Computed values

[r2SCAN+rVV10] H-terminated Si0.5Ge0.5(100)-(2×1) with one H per dimer atom, etch step (*Si)GeH3 → *SiH + GeH2(g) (GeH2 leaving; once the site has reacted with 2 H2), at the Ge that starts bonded to H at 1.53, H at 1.53, H at 1.54 and Si at 2.40 Å, whose 1.53 Å bond breaks, whose 2.40 Å bond breaks, 1.22 nm² cell (remark: may include the relief of strain in an etched pit; one random arrangement of the alloy): change in the cell's outward dipole (after the step, with any gaseous product gone, from the surface before the step) = 0.03 e Å